First-principles data

r2SCAN meta-GGA predicts that Mg3Ag2Ga4Al2 [P-3m1] has a L* (CIELAB colour) of 87, a color coordinate a* of -1, a CIELAB b* of 0.00 and a CIELAB chroma of 1.
r2SCAN meta-GGA predicts that MoYGe3 [P6_3/mmc] has a L* (CIELAB colour) of 76, a color coordinate a* of -1, a CIELAB b* of -4 and a CIELAB chroma of 4.
r2SCAN meta-GGA gives Heusler SnFeCo2 a L* (CIELAB colour) of 82, a color coordinate a* of 2, a CIELAB b* of 15 and a CIELAB chroma of 15.
r2SCAN meta-GGA gives CaYPd5P2 [P4/mmm] a L* (CIELAB colour) of 81, a color coordinate a* of -1, a CIELAB b* of 7 and a CIELAB chroma of 7.
r2SCAN meta-GGA gives ZnTiHf [P4/nmm] a L* (CIELAB colour) of 78, a color coordinate a* of 0.00, a CIELAB b* of 1 and a CIELAB chroma of 1.
r2SCAN meta-GGA gives ZnRhRuZr [Pmmm] a L* (CIELAB colour) of 77, a color coordinate a* of -4, a CIELAB b* of 0.00 and a CIELAB chroma of 4.
r2SCAN meta-GGA predicts that Zn5Ga4Al [Pmmn] has a L* (CIELAB colour) of 94, a color coordinate a* of 0.00, a CIELAB b* of 0.00 and a CIELAB chroma of 0.00.
r2SCAN meta-GGA predicts that AlGaAu6Ba2 [C2/m] has a L* (CIELAB colour) of 79, a color coordinate a* of 5, a CIELAB b* of 1 and a CIELAB chroma of 5.
r2SCAN meta-GGA predicts that AgPd3Zr2 [P4mm] has a L* (CIELAB colour) of 71, a color coordinate a* of -4, a CIELAB b* of 0.00 and a CIELAB chroma of 4.
r2SCAN meta-GGA predicts that CuCo3Zr2 [P6_3/mmc] has a L* (CIELAB colour) of 83, a color coordinate a* of 0.00, a CIELAB b* of 3 and a CIELAB chroma of 3.
r2SCAN meta-GGA gives V4MoAl [P4/mmm] a L* (CIELAB colour) of 81, a color coordinate a* of 2, a CIELAB b* of 6 and a CIELAB chroma of 6.
r2SCAN meta-GGA predicts that In5Rh4Ni [P4/mmm] has a L* (CIELAB colour) of 74, a color coordinate a* of 1, a CIELAB b* of 6 and a CIELAB chroma of 6.
r2SCAN meta-GGA gives PdRhY2 [Fm-3m] a L* (CIELAB colour) of 74, a color coordinate a* of 3, a CIELAB b* of 11 and a CIELAB chroma of 11.
r2SCAN meta-GGA predicts that Al2Pd4LaCa [P-6m2] has a L* (CIELAB colour) of 76, a color coordinate a* of 10, a CIELAB b* of 11 and a CIELAB chroma of 15.
r2SCAN meta-GGA gives half-Heusler CoNbSb a L* (CIELAB colour) of 80, a color coordinate a* of -7, a CIELAB b* of 1 and a CIELAB chroma of 7.
r2SCAN meta-GGA predicts that IrNi6Cr [I4/mmm] has a L* (CIELAB colour) of 86, a color coordinate a* of 1, a CIELAB b* of -1 and a CIELAB chroma of 1.